{"formula": "Br1 H2 Np1", "sg": "R-3m, No. 166", "xc": "HSE06", "calculated single-layer band gap [eV]": 2.68}
{"formula": "Ba1 La2 S5 Zn1", "sg": "I4/mcm, No. 140", "case": "zinc vacancy (V_Zn)", "xc": "HSE06", "transition level (0/2+) above E_v [eV]": 0.62, "transition level (0/2+) below E_c [eV]": 1.71, "transition level (2-/0) above E_v [eV]": 0.91, "transition level (2-/0) below E_c [eV]": 1.42}
{"formula": "ordered Sc0.25Al0.75N", "sg": "Cm, No. 8", "case": "scandium vacancy (V_Sc)", "xc": "r2SCAN with HSE06 band edges", "remark": "further charges may be stable", "triple donor level (2+/3+) above E_v [eV]": 1.33, "triple donor level (2+/3+) below E_c [eV]": 3.70, "transition level (0/2+) above E_v [eV]": 1.54, "transition level (0/2+) below E_c [eV]": 3.48, "acceptor ionization energy (-/0) [eV]": 2.23, "acceptor level (-/0) below E_c [eV]": 2.80}
{"formula": "(0001) Er1 Li1 Se2 surface", "sg": "R-3m, No. 166", "case": "outermost layer a half-occupied layer of Li, subsurface Se, from the bulk band edges", "xc": "r2SCAN", "remark": "4f levels left out", "CBM depth below vacuum [eV]": 2.53}
{"formula": "(0 1 0) O6 P2 Pt1 surface", "sg": "Pmna, No. 53", "case": "outermost layer a half-occupied layer of Pt, subsurface 2 O, from the bulk band edges", "xc": "r2SCAN", "ionization energy [eV]": 7.95}
{"formula": "ordered ZrI1.5Br0.5", "sg": "Pmn21, No. 31", "xc": "r2SCAN+rVV10", "first-neighbor distance r(Zr–Br) [angstrom]": 2.83, "first-neighbor distance r(Zr–I) [angstrom]": 2.90}
{"formula": "ZrSiO4", "sg": "I41/amd", "case": "Si on Zr's site", "xc": "DD-RSH-CAM", "acceptor ionization energy (-/0) [eV]": 5.98, "acceptor level (-/0) below E_c [eV]": 2.04, "double acceptor level (2-/-) above E_v [eV]": 6.28, "double acceptor level (2-/-) below E_c [eV]": 1.74}
{"formula": "Al2Sn(BO3)2F2", "sg": "I41/amd", "case": "F vacancy", "xc": "r2SCAN with HSE06 band edges", "donor level (0/+) above E_v [eV]": 3.98, "donor ionization energy (0/+) [eV]": 1.36, "acceptor ionization energy (-/0) [eV]": 4.43, "acceptor level (-/0) below E_c [eV]": 0.90}
{"formula": "(0001) Ag1 C1 F3 O3 S1 surface", "sg": "R-3, No. 148", "case": "outermost layer 3 F, subsurface C, from the bulk band edges", "xc": "r2SCAN+rVV10", "CBM depth below vacuum [eV]": 3.54}
{"formula": "(0001) Ni2 Te1 surface", "sg": "P-3m1, No. 164", "case": "outermost layer Te, subsurface Ni", "xc": "r2SCAN+rVV10", "surface relaxation Δz of the outer Te atoms (relative to the slab center, outward positive) [angstrom]": 0.01}
{"formula": "(1 1 0) Ir1 O6 Pd1 Sr3 surface", "sg": "C2/c, No. 15", "case": "outermost layer SrO, subsurface O, from the bulk band edges", "xc": "HSE06", "ionization energy [eV]": 4.31}
{"formula": "F2 La2 O1 Se1", "sg": "R-3m, No. 166", "case": "lanthanum vacancy (V_La), site 6c at 0 0 0.13", "xc": "r2SCAN with HSE06 band edges", "no. of unpaired electrons for defect charge +1": 0.00, "no. of unpaired electrons for defect charge -2": 1, "no. of unpaired electrons for defect charge -3": 0.00}